Simulation summary

Task: estimate the transition-state theory on optB88-vdW//r²SCAN+rVV10 (no better than guessing on published processes) result for the initial uptake of bis(ethylcyclopentadienyl)ruthenium after the inhibitor acetylacetone (enol) (100 Pa; a full layer wherever it stays) on wurtzite CoO(0001) with 5.7 bridging OH per nm² (a model of cobalt's native oxide) versus methylated amorphous SiO2 (a model of SiOCH), with 2.8 Si-CH3 and 1.4 OH per nm² (precursor partial pressure 10 Pa) (remark: r2SCAN+rVV10 missed its lab check on sticking probabilities; first steps on ideal surfaces, not a film's selectivity; one patch of a glass that a learned potential made; the slab may have a lower form; this approach missed its lab check on selectivity; this method nearly closes the oxide's gap; uptake on SiOCH may be too high; uptake on oxidised Co is rough).
Answer: log10 of the uptake rate on oxidised Co over that on SiOCH at 250 °C -10.5 and log10 of the uptake rate on oxidised Co over that on SiOCH at 350 °C -9.6